First-principles data

SCAN gives PbB2Se2S2 [C2] (remark: doubtful: it includes the strain energy of another functional's geometry) an energy of mixing from PbB2Se4 and PbB2S4 in the I422 structure of 5.216 meV/atom.